DFT-r2SCAN run on am-InGaZnO4, O atom (neighbours Ga at 1.86 Å (which has 4 O), Zn at 1.91 Å (4 O), Zn at 1.97 Å (4 O); 2.43 Å from the defect) at interstitial H (charge 0; as H on metal; nearest metals Zn at 1.8 Å, Zn at 2.7 Å, Ga at 3.0 Å, Ga at 3.3 Å and Ga at 3.3 Å) (remark: a learned potential made the glass; this form is never the stable one in HSE06) finished: s-orbital spin population in the atom's PAW sphere = 0.007 electrons, atomic p spin population (PAW sphere) = 0.097 electrons